{"compound": "perovskite CaTiO3 with 1 Zn for Ti and 2 Ta for Ti in 8 formula units", "system": "lowest arrangement found, stress-free, space group P1, pseudocubic axes a ≤ b ≤ c", "method": "PBEsol on r²SCAN+rVV10 geometries", "remark": "not checked against measurements", "average Born effective charge of Ca along the a axis [e]": 2.42, "average Born dynamical charge of Ca along b [e]": 2.48, "mean Born effective charge Z*_cc of Ca [e]": 2.46, "average Born effective charge of Ti along the a axis [e]": 6.73, "average Born dynamical charge of Ti along b [e]": 6.65, "mean Born effective charge Z*_cc of Ti [e]": 6.05}
{"compound": "stibnite Sb2S3", "system": "antimony-site tungsten (W_{Sb}), Wyckoff position 4c, coordinated by 5 S at an average distance of 2.70 Å", "method": "r²SCAN+rVV10", "shortest W–S bond length, q = 0 [Å]": 2.44, "tungsten displacement from the lattice site in the 0 charge state [Å]": 0.28, "shortest W–S bond length, q = -2 [Å]": 2.42, "tungsten displacement from the lattice site in the -2 charge state [Å]": 0.29}